Calculated properties

compound & case & theory & remark & result \\
\hline
Zn_2 on TiN(111):O, with O in all sites of the next N layer & most stable configuration found, no reaction with the surface & r²SCAN+rVV10 & this method missed its lab check; an idealized termination & binding energy per atom relative to isolated adatoms (positive = bound) 0.57 eV; adatom detachment energy (one atom, final state an isolated adatom) 1.15 eV; E$_{form}$ per atom (vs. bulk metal) 0.95 eV; per-atom atomization energy of the supported cluster, to free atoms and the bare surface 0.74 eV \\
Bi_4 on unpassivated Ge(100) p(2×2) (buckled-dimer reconstruction) & most stable configuration found, no reaction with the surface & rev-vdW-DF2 & the same calculation in r2SCAN+rVV10 missed its lab check; may include a change of the surface itself & binding energy per atom relative to isolated adatoms (positive = bound) 0.58 eV; adatom detachment energy (one atom, final state an isolated adatom) 0.97 eV \\
a 5-atom Zn cluster on bare β-Mo2N(001) & lowest form found, unreacted with the surface & RPBE & the same calculation in r2SCAN+rVV10 missed its lab check & binding energy per atom relative to isolated adatoms (positive = bound) 0.14 eV; adatom detachment energy (one atom, final state an isolated adatom) 0.35 eV; E$_{form}$ per atom (vs. bulk metal) -0.23 eV; per-atom atomization energy of the supported cluster, to free atoms and the bare surface 0.97 eV; fragmentation energy into adsorbed clusters of 3 and 2 atoms 1.08 eV \\
cobalt 3-atom cluster on the bare buckled-dimer Si$_{0.5}$Ge$_{0.5}$(100) p(2×2) surface & energetically lowest form found, including reactive binding to the surface & r²SCAN+rVV10 & this method missed its lab check; an atom lies within the surface; it reacts with the surface, and a lower structure may well be missing & binding energy per atom relative to isolated adatoms (positive = bound) 0.15 eV; per-atom atomization energy of the supported cluster, to free atoms and the bare surface 4.16 eV \\
Mn_6/ZnO(10$\bar{1}$0) (wurtzite, bare surface) & most stable configuration found, no reaction with the surface & r²SCAN+rVV10 & this method missed its lab check; the intact adatom is only metastable; a larger cell may hold a lower, longer shape & binding energy per atom relative to isolated adatoms (positive = bound) 0.22 eV; adatom detachment energy (one atom, final state an isolated adatom) 0.19 eV \\
Ni_6/RuO$_2$(110) (clean surface) & most stable configuration found, no reaction with the surface & DFT (PBEsol) & the same calculation in r2SCAN+rVV10 missed its lab check; includes a change of the slab's own moment; rests on an intact structure that is metastable against reacting with the surface; the slab's magnetism may be an artefact & binding energy per atom relative to isolated adatoms (positive = bound) 0.71 eV; adatom detachment energy (one atom, final state an isolated adatom) 0.37 eV \\
Cu_2/c-TaN(100) (clean surface, distorted cubic substrate) & most stable configuration found, no reaction with the surface & RPBE & the same calculation in r2SCAN+rVV10 missed its lab check; a soft, vacancy-free slab, unlike the real crystal & binding energy per atom relative to isolated adatoms (positive = bound) 0.18 eV; adatom detachment energy (one atom, final state an isolated adatom) 0.36 eV \\
Co_2 cluster adsorbed on the α-cristobalite SiO$_2$(101) surface at a coverage of 4.9 single silanols/nm² & most stable configuration found, no reaction with the surface & rev-vdW-DF2 & the same calculation in r2SCAN+rVV10 missed its lab check & binding energy per atom relative to isolated adatoms (positive = bound) 1.25 eV; adatom detachment energy (one atom, final state an isolated adatom) 2.51 eV; E$_{form}$ per atom (vs. bulk metal) 3.27 eV; per-atom atomization energy of the supported cluster, to free atoms and the bare surface 1.90 eV \\
Zn_4 supported on Si(100)(2×1)-H, two H per dimer (one on each dimer atom) & most stable configuration found, no reaction with the surface & DFT (PBEsol) & the same calculation in r2SCAN+rVV10 missed its lab check & binding energy per atom relative to isolated adatoms (positive = bound) 0.22 eV; adatom detachment energy (one atom, final state an isolated adatom) 0.28 eV; E$_{form}$ per atom (vs. bulk metal) 1.00 eV; per-atom atomization energy of the supported cluster, to free atoms and the bare surface 0.58 eV; fragmentation energy into adsorbed clusters of 2 and 2 atoms 0.38 eV \\
a 6-atom Mg cluster on monolayer MoTe2 & lowest form found, unreacted with the surface & DFT (PBEsol) & the same calculation in r2SCAN+rVV10 missed its lab check & binding energy per atom relative to isolated adatoms (positive = bound) 0.46 eV; adatom detachment energy (one atom, final state an isolated adatom) 0.43 eV; E$_{form}$ per atom (vs. bulk metal) 0.87 eV; per-atom atomization energy of the supported cluster, to free atoms and the bare surface 0.84 eV; fragmentation energy into adsorbed clusters of 4 and 2 atoms 0.77 eV; fragmentation energy into adsorbed clusters of 3 and 3 atoms 0.53 eV \\
Mn_2 cluster supported on a MoSe$_2$ monolayer & most stable configuration found, no reaction with the surface & r²SCAN+rVV10 & this method missed its lab check; rests on an intact structure that is metastable against reacting with the surface & binding energy per atom relative to isolated adatoms (positive = bound) 0.31 eV; adatom detachment energy (one atom, final state an isolated adatom) 0.61 eV; per-atom atomization energy of the supported cluster, to free atoms and the bare surface 1.19 eV \\
Mo_5/h-La$_2$O$_3$(0001) (bare) & most stable configuration found, no reaction with the surface & rev-vdW-DF2 & the same calculation in r2SCAN+rVV10 missed its lab check & binding energy per atom relative to isolated adatoms (positive = bound) 3.06 eV; E$_{form}$ per atom (vs. bulk metal) 2.52 eV; per-atom atomization energy of the supported cluster, to free atoms and the bare surface 4.24 eV; fragmentation energy into adsorbed clusters of 3 and 2 atoms 3.07 eV \\
Ag_5/RuAl(110) (clean surface) & most stable configuration found, no reaction with the surface & RPBE & the same calculation in r2SCAN+rVV10 missed its lab check & binding energy per atom relative to isolated adatoms (positive = bound) 0.14 eV; adatom detachment energy (one atom, final state an isolated adatom) 0.24 eV; E$_{form}$ per atom (vs. bulk metal) -0.12 eV; per-atom atomization energy of the supported cluster, to free atoms and the bare surface 2.13 eV; fragmentation energy into adsorbed clusters of 3 and 2 atoms 0.26 eV \\
Pd cluster with 3 atoms on Ti(0001) & most stable configuration found, no reaction with the surface & RPBE & the same calculation in r2SCAN+rVV10 missed its lab check; the slab's magnetism may be an artefact & binding energy per atom relative to isolated adatoms (positive = bound) 0.06 eV; adatom detachment energy (one atom, final state an isolated adatom) 0.11 eV; per-atom atomization energy of the supported cluster, to free atoms and the bare surface 4.29 eV \\
Sb cluster with 4 atoms on Rh(111) & most stable configuration found, no reaction with the surface & DFT (PBEsol) & the same calculation in r2SCAN+rVV10 missed its lab check & binding energy per atom relative to isolated adatoms (positive = bound) -0.03 eV; adatom detachment energy (one atom, final state an isolated adatom) -0.12 eV; per-atom atomization energy of the supported cluster, to free atoms and the bare surface 4.97 eV; fragmentation energy into adsorbed clusters of 2 and 2 atoms -0.17 eV \\
5-atom Mg cluster on Ru(0001) covered by a full monolayer of H in fcc hollow sites & most stable configuration found, no reaction with the surface & DFT (PBEsol) & the same calculation in r2SCAN+rVV10 missed its lab check & binding energy per atom relative to isolated adatoms (positive = bound) 0.19 eV; adatom detachment energy (one atom, final state an isolated adatom) 0.27 eV; E$_{form}$ per atom (vs. bulk metal) -0.01 eV; per-atom atomization energy of the supported cluster, to free atoms and the bare surface 1.72 eV; fragmentation energy into adsorbed clusters of 3 and 2 atoms 0.13 eV \\
a 5-atom Mn cluster on monolayer 1T-HfS2 & lowest form found, unreacted with the surface & r²SCAN+rVV10 & this method missed its lab check & binding energy per atom relative to isolated adatoms (positive = bound) -0.13 eV; adatom detachment energy (one atom, final state an isolated adatom) 0.15 eV; per-atom atomization energy of the supported cluster, to free atoms and the bare surface 2.27 eV; fragmentation energy into adsorbed clusters of 3 and 2 atoms 0.72 eV \\
Pd_3/InP(110) (clean surface) & energetically lowest form found, including reactive binding to the surface & rev-vdW-DF2 & the same calculation in r2SCAN+rVV10 missed its lab check; an atom lies within the surface; includes the cost of raising sunken adatoms to the surface; it reacts with the surface, and a lower structure may well be missing & binding energy per atom relative to isolated adatoms (positive = bound) 0.45 eV \\
Sn cluster with 6 atoms on Ir(111) & most stable configuration found, no reaction with the surface & RPBE & the same calculation in r2SCAN+rVV10 missed its lab check; a larger cell may hold a lower, longer shape & binding energy per atom relative to isolated adatoms (positive = bound) -0.03 eV; adatom detachment energy (one atom, final state an isolated adatom) -0.13 eV; per-atom atomization energy of the supported cluster, to free atoms and the bare surface 4.04 eV; fragmentation energy into adsorbed clusters of 4 and 2 atoms -0.24 eV; fragmentation energy into adsorbed clusters of 3 and 3 atoms -0.32 eV \\
Sn_3 cluster supported on a WS$_2$ monolayer & most stable configuration found, no reaction with the surface & DFT (PBEsol) & the same calculation in r2SCAN+rVV10 missed its lab check & binding energy per atom relative to isolated adatoms (positive = bound) 1.34 eV; adatom detachment energy (one atom, final state an isolated adatom) 2.06 eV \\
Cu_4/IrO$_2$(110) (clean surface) & most stable configuration found, no reaction with the surface & RPBE & the same calculation in r2SCAN+rVV10 missed its lab check; may include a change of the surface itself; the thin slab distorts & binding energy per atom relative to isolated adatoms (positive = bound) 0.38 eV; adatom detachment energy (one atom, final state an isolated adatom) 0.74 eV \\
a 5-atom Ru cluster on bare monoclinic WO3(001) & lowest form found, unreacted with the surface & r²SCAN+rVV10 & this method missed its lab check & binding energy per atom relative to isolated adatoms (positive = bound) 0.92 eV; adatom detachment energy (one atom, final state an isolated adatom) 1.52 eV; E$_{form}$ per atom (vs. bulk metal) 2.15 eV; per-atom atomization energy of the supported cluster, to free atoms and the bare surface 4.52 eV; fragmentation energy into adsorbed clusters of 3 and 2 atoms 2.64 eV \\
Zn 5-mer on monolayer hexagonal BN & most stable configuration found, no reaction with the surface & rev-vdW-DF2 & the same calculation in r2SCAN+rVV10 missed its lab check; a larger cell may hold a lower, longer shape & binding energy per atom relative to isolated adatoms (positive = bound) 0.14 eV; adatom detachment energy (one atom, final state an isolated adatom) 0.14 eV; E$_{form}$ per atom (vs. bulk metal) 0.84 eV; per-atom atomization energy of the supported cluster, to free atoms and the bare surface 0.26 eV; fragmentation energy into adsorbed clusters of 3 and 2 atoms 0.49 eV \\
Re cluster with 2 atoms on Pt(111) & most stable configuration found, no reaction with the surface & r²SCAN+rVV10 & this method missed its lab check; the program warned about an electronic state & binding energy per atom relative to isolated adatoms (positive = bound) 0.50 eV; adatom detachment energy (one atom, final state an isolated adatom) 0.99 eV; E$_{form}$ per atom (vs. bulk metal) 2.25 eV; per-atom atomization energy of the supported cluster, to free atoms and the bare surface 5.71 eV \\
a 5-atom Ta cluster on bare GaN(10-10) & lowest form found, unreacted with the surface & r²SCAN+rVV10 & this method missed its lab check; the intact adatom is only metastable; a larger cell may hold a lower, longer shape; rests on an intact structure that is metastable against reacting with the surface & binding energy per atom relative to isolated adatoms (positive = bound) 0.39 eV; adatom detachment energy (one atom, final state an isolated adatom) 0.46 eV \\
4-atom Ag cluster on the β-Si$_3$N$_4$(10$\bar{1}$0) surface with NH$_2$ and NH groups at 4.5 and 4.5 per nm², respectively & most stable configuration found, no reaction with the surface & HSE06+D3(BJ)//r²SCAN+rVV10 & the same calculation in r2SCAN+rVV10 missed its lab check & binding energy per atom relative to isolated adatoms (positive = bound) 1.23 eV; per-atom atomization energy of the supported cluster, to free atoms and the bare surface 1.83 eV; fragmentation energy into adsorbed clusters of 2 and 2 atoms 0.67 eV \\